Crystal; Space group; Case; Method; Remark; Isotropic ²⁷Al hyperfine coupling a [MHz]; Axial ²⁷Al hyperfine coupling b (A∥ = a + 2b) [MHz]
2H-AlN; -; C-Ga pair (CN–GaAl), charge +1, spin 1, about C1 symmetry, nucleus: Al with 3 N at 1.85 Å and 1 C at 2.15 Å, 2.15 Å from the atom with the most spin; DD-PBE0 on HSE06 geometries; the isotropic part lacks core polarization; -12.2; 7.54
α-Al₂O₃; R3̄c, No. 167; La-Y pair (LaAl–YAl), charge -1, spin 1/2, about C1 symmetry, nucleus: Al with 6 O at 1.78 to 2.06 Å, 4.89 Å from the atom with the most spin; r2SCAN on HSE06 geometries; the isotropic part lacks core polarization; 46.8; 1.62
diamond cubic Si; -; Al-Au pair (AlSi–AuSi), charge 0, spin 1, about C3v symmetry, nucleus: Al with 3 Si at 2.43 Å and 1 Au at 2.56 Å, part of the defect, 2.56 Å from the atom with the most spin; DD-PBE0 on HSE06 geometries; "the ground state is unsure; the isotropic part lacks core polarization"; -8.90; -0.42
cubic diamond (C); -; Al-C pair (Al_C–Cᵢ), charge 0, spin 1/2, about C1 symmetry, nucleus: Al with 5 C at 1.79 to 2.24 Å, part of the defect, 4.11 Å from the atom with the most spin; PBEsol on HSE06 geometries; the isotropic part lacks core polarization; 1.38; 1.32
rutile (TiO₂); -; Al-H pair (Al_Ti–Hᵢ), charge -1, spin 1/2, about C1 symmetry, nucleus: Al with 6 O at 1.87 to 1.97 Å, part of the defect, 3.49 Å from the atom with the most spin; PBEsol on HSE06 geometries; the isotropic part lacks core polarization; 0.17; 0.20
tetragonal SrTiO₃; I4/mcm, No. 140; Al-H pair (Al_Ti–Hᵢ), charge +1, spin 1/2, about C1 symmetry, nucleus: Al with 6 O at 1.85 to 2.06 Å and 1 H at 2.06 Å, part of the defect, 1.89 Å from the atom with the most spin; HSE06; "some of the distortion may be the host's own; the isotropic part lacks core polarization"; -26.1; -0.53